Computed values

Task: estimate the r2SCAN result for an additional ruthenium atom in the amorphous MgAl₂O₄ matrix (charge +2, mean over cells' lowest sites) (remark: this method missed its lab check; a learned potential made the glass).
Answer: nearest-neighbour distance from Ru 2.04 angstrom